{"compound": "K3RhClF5", "space_group": "Cm", "method": "r2SCAN+SOC", "remark": "doubtful", "average electron effective mass [m0]": 4.23}